Calculated properties

With r²SCAN, we obtain for LiAlSi2O6 in I-4 a formation enthalpy of -3.0 eV per atom. Measurements on LiAlSi2O6 (α-spodumene, C2/c) find a formation enthalpy of -3055 kJ/mol, or -3.166 eV/atom.
Calculations on Mg2NCl in R3m with r²SCAN yield a formation enthalpy of -1.3 eV per atom.
Calculations on La4AsP3 in R-3m with r2SCANh yield a formation enthalpy of -1.9 eV per atom.
Calculations on KCr9V6O20 in P-1 with r2SCAN+U yield a formation enthalpy of -2.2 eV per atom.
Calculations on CaLaTl in Pnma (NM calculation) with r²SCAN yield a formation enthalpy of -0.5 eV per atom.
With r²SCAN, we obtain for TbNbO4 in C2/m a formation enthalpy of -3.4 eV per atom.
With r2SCAN+rVV10, we obtain for Cs2SnI2Cl2 in Fmm2 a formation enthalpy of -1.6 eV per atom.
With HSE, we obtain for La3MgAlS7 in P63 a formation enthalpy of -2.1 eV per atom.
With GGA-PBE, we obtain for BAs2O4F in P1 a formation enthalpy of -1.7 eV per atom.
With r²SCAN, we obtain for Lu2ZnPtO6 in P21/c a formation enthalpy of -2.5 eV per atom.
Calculations on Ni2GaO4 in Fd-3m with r²SCAN yield a formation enthalpy of -1.5 eV per atom.
With GGA-PBE, we obtain for NbFeSi in Pnma a formation enthalpy of -0.6 eV per atom.